optB88-vdW//r²SCAN+rVV10 gives bis(ethylcyclopentadienyl)ruthenium adsorbed on a full inhibitor layer of (3-aminopropyl)triethoxysilane (bound by APTES + H* → SiC7H18NO2* + C2H6O; 1.4 per nm²), less one molecule per cell, on a-SiO2 (4.1 OH/nm²) (surface cell area 1.45 nm²) (remark: not checked against measurements; one patch of a glass that a learned potential made; the slab has a lower form) a molecular adsorption energy (negative if bound) of -1.49 eV.